| formula | case | theory | remark | log10 of the first-order rate constant in s⁻¹ for crossing the barrier, starting from an intermediate, at 25 °C | log10 of the first-order rate constant in s⁻¹ for crossing the barrier, starting from an intermediate, at 250 °C | log10 of the first-order rate constant in s⁻¹ for crossing the barrier, starting from an intermediate, at 600 °C |
|---|---|---|---|---|---|---|
| α-cristobalite SiO2 (101) slab, NH2 coverage 4.9 nm⁻² | etch step (*O)SiF3 + HF(g) + NH3(g) → *OH + NH3(g) + SiF4(g) (HF breaking the last Si-O back bond, with NH3 as the proton's relay; once the site has reacted with 2 HF), supercell cross-section 1.63 nm² | transition-state theory on HSE06-D3(BJ)//r2SCAN+rVV10 | r2SCAN+rVV10 missed its lab check on barriers; the products lie above the transition state; the surface is metastable, as it has a lower form | 3.3 | 7.7 | 10.1 |